Computed values

(110) AuCu surface [P4/mmm, no. 123], L10 structure, 17.1 Å slab, with a stepped cut in a cell of 2.84 × 7.18 Å, for the outermost Cu atom | r²SCAN | Bader effective charge Q: 0.24 e | nearest-neighbour Cu-Cu distance: 2.418 Å